DFT results

Compound, Space group, Case, Theory, Surface energy per unit area [J/m2]
Pd4Au3Sn2(001), C2/m, 8.4 Å film, DFT (PBEsol), 1.41